Simulation summary

PdPt$_2$Bi$_2$Te$_2$ [No. 160] was studied in r²SCAN+rVV10, where its E$_{form}$ equals -0.29 eV per atom.
LiSrWN3 [Cc] was studied in hybrid DFT (HSE06), where its theoretical band gap E$_g$ equals 3.67 eV.